[r2SCAN+rVV10] trigonal MgCl2(0001)/hexagonal LaSeF(0001) stack: work of separation = 0.134 J/m², shortest distance across = 2.79 Å, interface dipole = -0.0406 eV
[HSE06+SOC] Ge/SiGe (Ge content 21.875%) heterojunction on a (001) Ge substrate: electron barrier from the first layer into the second = -0.592 eV, hole barrier from the first layer into the second = 0.415 eV, calculated first layer's gap = 0.716 eV, calculated second layer's gap = 0.539 eV
[r2SCAN+rVV10] R-3c Ga2O3(01-12) on P63mc ZnO(10-10): work of separation = 1.35 J/m², shortest distance across = 1.94 Å, interface dipole = -0.113 eV
[r²SCAN] Ca2Pt5Be4 (Fmmm): density = 10.53 g/cm³, energy above competing phases = 17 meV/atom, cohesive energy = 5.21 eV/atom, states at Fermi level = 0.24 per eV per atom
[r2SCAN+rVV10] cubic YMg(100)/cubic BaSnO3(100) stack: shortest distance across = 1.88 Å, interface dipole = -0.262 eV
[r2SCAN+rVV10] CuAu(101) on TiN(110) (rock salt structure): work of separation = 2.32 J/m², work of adhesion (at most twice the metal's surface energy) = 2.32 J/m², contact angle = 49.3 degrees, spacing = 2.23 Å
[r²SCAN] B6V5 (Amm2): bulk modulus = 292 GPa
[r2SCAN+rVV10] cubic Cr(100)/cubic SrS(100) stack: shortest distance across = 3.47 Å, interface dipole = 1.50 eV
[r²SCAN] AlMn3Ni4 (Im-3m): density = 7.20 g/cm³, energy above competing phases = 26 meV/atom, cohesive energy = 4.36 eV/atom, states at Fermi level = 0.56 per eV per atom
[r2SCAN+rVV10] cubic Ag(100)/monoclinic HfO2(11-1) stack: shortest distance across = 2.20 Å, interface dipole = 0.373 eV
[r2SCAN+rVV10] trigonal Ti2O(01-11)/hexagonal GaN(10-10) stack: shortest distance across = 2.00 Å, interface dipole = -0.358 eV
[r2SCAN+rVV10] cubic ZnTe(110)/cubic PbSe(110) stack, lattice match 3: work of separation = 0.327 J/m², shortest distance across = 2.45 Å, interface dipole = 0.462 eV
[r2SCAN+rVV10] orthorhombic SiS2(010)/cubic GaAs(100) stack: work of separation = 0.309 J/m², shortest distance across = 3.08 Å, interface dipole = -0.673 eV
[a dielectric-dependent hybrid+SOC] BiGaO3/NaSbO3 heterojunction on a (001) LSAT substrate (remark: this method failed a lab check: barrier for electrons): electron barrier from the first layer into the second = -1.49 eV
[r2SCAN+rVV10] cubic Mo(110)/tetragonal TiGa3(001) stack: work of separation = 4.67 J/m², shortest distance across = 2.59 Å, contact potential = 0.382 eV
[r2SCAN+rVV10 with HSE06 band edges] Fm-3m NaF(100) on R-3m YOF(0001): valence offset (film less substrate) = -1.88 eV, conduction offset (film less substrate) = 0.296 eV
[r2SCAN+rVV10 with HSE06 band edges] Fm-3m LiBr(100) on P-43m Cu3VSe4(100): valence offset (film less substrate) = -1.88 eV, conduction offset (film less substrate) = 2.56 eV
[r2SCAN+rVV10 with HSE06 band edges] hexagonal La(0001) on top of hexagonal ZnO(0001)B, lattice match 2 (remark: this method failed a lab check: a barrier's change between two metals on one substrate): electron barrier = -0.438 eV, hole barrier = 2.96 eV
[r2SCAN+rVV10] W(110) [Im-3m]/orthorhombic MoO3(100) stack (remark: this method failed a lab check: work of separation): work of separation = 2.55 J/m²
[r2SCAN+rVV10 with HSE06 band edges] Pt(111)–monolayer SnO interface (remark: the sheet didn't stay whole; this method failed a lab check: a barrier's change between two contacts, against spectra): electron barrier = 1.75 eV, hole barrier = 2.24 eV
[r2SCAN+rVV10 with HSE06 band edges] tetragonal TmOI(001) on hexagonal ZnO(11-20) (remark: 4f levels left out): valence offset (film less substrate) = -0.321 eV, conduction offset (film less substrate) = 1.17 eV
[r2SCAN+rVV10] hexagonal MoS2(0001)/orthorhombic BaGeO3(001) stack: work of separation = 0.342 J/m², shortest distance across = 3.01 Å, interface dipole = 0.460 eV
[r2SCAN+rVV10 with HSE06 band edges] cubic SrO(100) on cubic Lu2O3(100): valence offset (film less substrate) = 0.894 eV, conduction offset (film less substrate) = -0.0473 eV
[r2SCAN+rVV10] cubic NbIr3(110)/cubic BAs(110) stack: shortest distance across = 2.03 Å, interface dipole = -0.342 eV
[r²SCAN] AlHf2N MAX phase: density = 10.57 g/cm³, energy above competing phases = 34 meV/atom, cohesive energy = 6.45 eV/atom, states at Fermi level = 0.32 per eV per atom
[r2SCAN+rVV10] cubic BaS(100)/cubic ZrO2(111) stack: work of separation = 0.631 J/m², shortest distance across = 2.66 Å, interface dipole = -1.40 eV
[r2SCAN+rVV10] I41/amd YPO4(100) on I41/amd TbVO4(100): work of separation = 1.81 J/m², shortest distance across = 2.24 Å, interface dipole = 0.0466 eV
[r²SCAN] HfO4Pb (I4_1/a): formation energy = -2.3 eV per atom
[r2SCAN+rVV10] cubic TbZn(100)/cubic LiCl(100) stack: shortest distance across = 2.81 Å, interface dipole = 0.874 eV
[r2SCAN+rVV10] Ga2Te2Y3 (P-6m2), partner: Mg(0001): work of adhesion to Mg(0001) by r2SCAN+rVV10 = 1.61 J/m², wetting ratio with Mg(0001) by r2SCAN+rVV10 = 1.14
[r2SCAN+rVV10 with HSE06 band edges] cubic BaF2(111) on tetragonal Rb2HgO2(110): valence offset (film less substrate) = -3.58 eV, conduction offset (film less substrate) = 1.86 eV
[r2SCAN+rVV10] R-3m Sb(0001) on F-43m GaP(110): shortest distance across = 2.85 Å, interface dipole = -0.355 eV